At the PBE0-D3(BJ) level, the gas-phase reaction PbEt2 → PbHEt + C2H4 (remark: not checked against measurements; the saddle lies below the separated products) shows an activation enthalpy at 298 K (one step) of 95.0 kJ/mol and an activation entropy at 298 K and 1 bar (one step) of -12 J/(mol K).

According to transition-state theory on r2SCAN-D4//PBE0-D3(BJ), the gas-phase reaction ZrCp2(OiPr)2 → ZrCp2H(OiPr) + Me2CO (remark: not checked against measurements) has a log10 of the high-pressure rate constant in s⁻¹ (200 °C) of -8.7, a log10 of the high-pressure rate constant in s⁻¹ (300 °C) of -4.8 and a log10 of the high-pressure rate constant in s⁻¹ (400 °C) of -2.1.

At the ωB97M(2)//PBE0-D3(BJ) level, the gas-phase reaction Te(CF3)2 → Te(CF3) + CF3 (remark: spin-orbit coupling is treated only roughly) shows a bond dissociation enthalpy at 298 K of 214.5 kJ/mol.

At the PBEsol on HSE06 geometries level, the H-vacancy pair (Hᵢ–V_Ga) in wurtzite GaN (P6₃mc) (charge +1, spin 3/2, about Cs symmetry, nucleus: N with 3 Ga at 1.94 to 1.95 Å, with the most spin, mean of 3 alike) (remark: a state with opposed spins is lower; the ground state is unsure) shows an isotropic ¹⁴N hyperfine coupling a of 7.15 MHz, an axial ¹⁴N hyperfine coupling b (A∥ = a + 2b) of 9.38 MHz, a quadrupole coupling eQVzz/h of ¹⁴N of 2.51 MHz and a net spin on the atom (in its Voronoi cell) of 0.645 electrons.

At the r2SCAN on r2SCAN+rVV10 geometries level, the reaction Hf-O + H2O → Hf-OH + H-O of one molecule with one Hf-O bond in a-HfO₂ (at one 2.21 Å bond picked as typical, with the attacked Hf bonded to 6 O, and the leaving O to 4 Hf at angles of 92°, 97° and 121° to the bond) (remark: the same calculation in r2SCAN+rVV10 missed its lab check on reaction energies; a learned potential made the glass; other bonds change too; the search is unsure in glasses with a metal) shows a reaction energy (from the free gas and the empty glass, negative if favourable) of 1.33 eV.

According to CCSD(T)//ωB97X-D3(BJ), gaseous Ge(SiH3)3 (name: tris(silyl)germanium) (remark: not checked against measurements) has a vertical ionization energy of 7.70 eV, an adiabatic ionization energy of 7.13 eV, a vertical electron affinity of 1.70 eV, an adiabatic electron affinity of 2.53 eV and an anion vertical detachment energy of 3.47 eV.

At the r2SCAN+rVV10 level, atomic F adsorbed on fluorinated rutile TiO2(110), with 5.2 terminal F and 5.2 bridging F per nm² (coverage 0.87 per nm²) (remark: the surface is metastable, as it has a lower form; a bond of the surface opens) shows a deformation energy of the surface of 3.55 eV, an interaction energy of the deformed adsorbate and surface of -5.61 eV, a nonlocal dispersion term of the adsorption energy of 0.06 eV, a zero-point energy change on adsorption of 0.06 eV and a highest harmonic wavenumber of the adsorbate of 772 cm-1.

According to rev-vdW-DF2, Ir(CH₂CCH₂)(CO)₃ on the Si-terminated IrSi(011) surface (axes b < a < c) has a shortest bond from adsorbate Ir to surface Si of 2.51 Å, a shortest bond from adsorbate Ir to surface Ir of 2.78 Å, a shortest bond from adsorbate C to surface Si of 1.91 Å, a shortest bond from adsorbate C to surface Ir of 1.98 Å, a longest Ir-C bond length within the adsorbate of 2.25 Å and a longest C-C bond length within the adsorbate of 1.53 Å.

According to scalar-relativistic r2SCAN, an isolated system of one neutral hydrogen atom and one neutral chromium atom (lowest electronic state found, classical scattering by the repulsive part of the potential, by centre-of-mass energy) (remark: not checked against measurements) has a momentum-transfer cross section (at 100 eV) of 0.782 Å², a momentum-transfer cross section (at 300 eV) of 0.355 Å², a momentum-transfer cross section (at 1000 eV) of 0.117 Å² and a momentum-transfer cross section (at 3000 eV) of 0.0322 Å².

At the r2SCAN-D4//ωB97X-D3(BJ) level, the gas-phase abstraction Ru(EtCp)(dmpd) + H → Ru(CH3C(CH2)CHC(CH2)CH2)(EtCp) + H2 (dmpd: 2,4-dimethylpentadienyl) (remark: the same calculation in ωB97M-V missed its lab check on activation energies) shows an activation enthalpy at 298 K (from separated reactants, doublet path) of -5.6 kJ/mol.

According to RPBE//rev-vdW-DF2, Ti(NH₂)Br₂ on the N/Ti-terminated (100) surface of TiN (remark: the same calculation in rev-vdW-DF2 missed its lab check) has a formation energy (against Ti(s), HBr(g), NH3(g) and H2(g)) of -3.92 eV.

According to r2SCAN-D4//ωB97X-D3(BJ), the electron-impact fragmentation of Zr(GeH₃)Cl₃ gas into the positive ion ZrCl₃⁺ and the negative ion GeH₃⁻ (remark: not checked against measurements) has a thermochemical threshold energy at 0 K of 8.47 eV.

At the r²SCAN level, an O atom (bonded to 4 Zn; 2.60 Å from the defect) at interstitial H (charge -1; as H on metal; nearest metals Ga at 1.6 Å, Zn at 2.0 Å, Zn at 2.8 Å, Zn at 2.9 Å and Zn at 3.1 Å) in amorphous gallium zinc oxide with an atomic Ga:Zn ratio of 1:5 (remark: such values missed their lab check; a learned potential made the glass; usually not the lowest form at this charge; includes a lasting rearrangement of the glass) shows a quadrupole coupling C_Q of ¹⁷O of 1.97 MHz and a field-gradient asymmetry η of 0.65.

According to PBEsol (partly with r2SCAN force constants) + T-matrix and Boltzmann transport, a Sc dopant on a Mg site (Sc_Mg) in rock-salt MgO (charge +1, no free-carrier scattering, 1e20 defects/cm³) (remark: the same calculation in r2SCAN missed its lab check on dopants that give free carriers; the defect's scattering is probably a little low) has a lattice thermal conductivity at 200 K of 75.1 W/(m K), a lattice thermal conductivity at 400 K of 35.7 W/(m K) and a lattice thermal conductivity at 600 K of 22.7 W/(m K).

According to r²SCAN, a Ni dopant on a Ga site (Ni_Ga) in cubic GaP has a unpaired electrons (charge 0) of 3, a unpaired electrons (charge -1) of 2, a unpaired electrons (charge -2) of 1, a unpaired electrons (charge -3) of 0.0, a local moment on the Ni atom (charge 0, in its PAW sphere) of 1.27 μB and a local moment on the Ni atom (charge -1, in its PAW sphere) of 1.08 μB.

According to HSE06 on r2SCAN+rVV10 geometries, wurtzite ZnO containing 4.17 at.% magnesium relative to total cations (stress-free, one quasi-random Zn46Mg2O48 cell) (remark: this method missed its lab check) has a calculated band gap (counting any defect levels) of 2.66 eV.

According to HSE06 ΔSCF on r2SCAN geometries, an O atom (of a hydroxyl; neighbours Zn at 2.09 Å (which has 5 O), In at 2.18 Å (6 O), Zn at 2.28 Å (4 O); H at 0.972 Å; 0.97 Å from the defect) at interstitial H (charge -1; as a hydroxyl; nearest metals Zn at 2.6 Å, Zn at 2.7 Å, In at 2.7 Å, Ga at 3.1 Å and Ga at 3.3 Å) in amorphous InGaZnO4 (remark: a learned potential made the glass; metals trap two of the electrons, and in HSE06 such forms are almost never as stable as charge +1; includes a lasting rearrangement of the glass; without the cell's charged background, about 0.2 eV higher per unit of positive charge) has a core-level O 1s binding-energy shift (relative to its element's mean in the defect-free film) of 1.54 eV.

According to HSE06+rVV10 on r2SCAN+rVV10 geometries, one Ir atom on free-standing monolayer 1H-MoS2 with Nb in place of one Mo (remark: the same calculation in r2SCAN+rVV10 missed its lab check) has a binding energy (at its deepest site, against the free atom, positive if bound) of 4.09 eV, an energy relative to the free atom (at the transition state for passing through) of -1.27 eV, an energy relative to an adatom on the pristine sheet (at its deepest site) of -1.06 eV and an energy relative to an adatom on the pristine sheet (at the transition state for passing through) of 1.76 eV.

At the r²SCAN level, layered hexagonal AlN doped with 4.17 cat% B, held flat (clamped to the wurtzite phase's (0001) plane at 0% biaxial strain, one quasi-random Al46B2N48 cell) (remark: not checked against measurements) shows a lattice constant a of 3.086 Å and a lattice constant c of 4.505 Å.

At the ωB97M-V//ωB97X-D3(BJ) level, the reaction Nb(NH₂)₂⁺(g) → Nb(NH₂)(g) + NH₂⁺(g) (remark: not checked against measurements) shows a dissociation energy at 0 K of 8.79 eV.

At the r2SCAN ΔSCF on r2SCAN+rVV10 geometries level, an N atom (bonded to 2 C, and to Mo of the surface) of intact adsorbed pyridine on bare Mo(110) (coverage 0.89 per nm²) (remark: its lab check passed, but had no case like this) shows a core-level N 1s binding energy (from the Fermi level, calibrated to one measured line) of 398.03 eV.

According to rev-vdW-DF2, the band of the symmetric Ge-Si stretch of Si bonded to two Cl and two Ge (mixed with the symmetric Si-Cl stretch of Cl bonded to Si; motion of the slab's own bonds; one mode per cell) at the reacting site after the step SiCl2(g) → SiCl2* (at the two atoms of one dimer (bare Ge and bare Ge)) on (2×1) Si(001) with H termination everywhere else (2.4 nm² cell) (remark: the product may have lower forms; less sure, as it couples to atoms that were held) has a harmonic wavenumber of 285 cm-1.

According to transition-state theory on rev-vdW-DF2//r2SCAN+rVV10, (cyclopentadienyl)tris(dimethylamido)hafnium adsorbed on a full inhibitor layer of methanethiol (bound by MeSH → CH3S* + ½ H2; 6.1 per nm²) on clean Cu(111) (1.48 nm² cell) (remark: not checked against measurements; with estimated vibrations) has a log10 of the rate constant of molecular desorption in s⁻¹ (150 °C) of 12.9.

At the LAK level, hexagonal Ni₃Sn (P6₃/mmc) (remark: not checked against measurements) shows a Fermi surface area summed over both spins of 23.9 Å⁻², a mean Fermi velocity of 4.19 ×10⁵ m/s and a density of states at the Fermi level of 0.533 states/(eV atom).